Calculated properties

[a mean-field microkinetic model on optB88-vdW//rev-vdW-DF2 (worse than guessing on published processes)] thermal ALD process for WSi2 with WCl6 as the first precursor and SiH4 as the second reactant on Si-terminated tetragonal WSi2(112), doses: 10 Pa for 2 s then 100 Pa for 10 s, with 5 s purges (remark: this model missed its lab check; some by-products' volatility is assumed; saturation is unsure, as dense layers rebuild the surface; self-limited growth; the amount may depend on the film's assumed reach): net Si growth per cycle (400 °C) = 4.3 atoms/nm², net W growth per cycle (400 °C) = 2.2 atoms/nm²
[a mean-field microkinetic model on rev-vdW-DF2 (worse than guessing on published processes)] thermal ALD of TiSi2 on Si-terminated C54-TiSi2(111) from TiCpCl3, then Si2H6, doses: 10 Pa for 2 s then 100 Pa for 10 s, with 5 s purges (remark: this model missed its lab check; the model has no sink for the precursor's carbon, so any that stays limits growth; saturation is unsure, as dense layers rebuild the surface; no growth of TiSi2, with solid SiC favoured; that may be false, as this functional puts deposition too far uphill): net Si growth per cycle (100 °C) = 0.00 atoms/nm², net Ti growth per cycle (100 °C) = 0.00 atoms/nm², net Si growth per cycle (200 °C) = 0.00 atoms/nm², net Ti growth per cycle (200 °C) = 0.00 atoms/nm², net Si growth per cycle (300 °C) = 0.00 atoms/nm², net Ti growth per cycle (300 °C) = 0.00 atoms/nm²
[a mean-field microkinetic model on optB88-vdW//rev-vdW-DF2 (worse than guessing on published processes)] thermal ALD of TiSi on Si-terminated TiSi(210) (axes b < c < a) from TiBr4, then SiHCl3, then H2, doses: 10 Pa for 2 s then 100 Pa for 10 s then 100 Pa for 10 s, with 5 s purges (remark: this model missed its lab check; etching; that may be false, as this functional puts deposition too far uphill; the amount may depend on the film's assumed reach): net Si growth per cycle (400 °C) = -7.5 atoms/nm², net Ti growth per cycle (400 °C) = -7.5 atoms/nm²
[a mean-field microkinetic model on r2SCAN+rVV10//rev-vdW-DF2 (worse than guessing on published processes)] thermal ALD of TaSi2 on Si-terminated TaSi2(10-12) from Ta((CH3)3CN)(N(CH3)2)3, then SiH4, then H2, doses: 10 Pa for 2 s then 100 Pa for 10 s then 100 Pa for 10 s, with 5 s purges (remark: this model missed its lab check; growth from the precursor alone may be false; the model has no sink for the precursor's carbon, so any that stays limits growth; saturation is unsure, as dense layers rebuild the surface; no growth of TaSi2, with solid Si3N4 favoured; that may be false, as this functional puts deposition too far uphill): net Si growth per cycle (200 °C) = 0.00 atoms/nm², net Ta growth per cycle (200 °C) = 0.00 atoms/nm²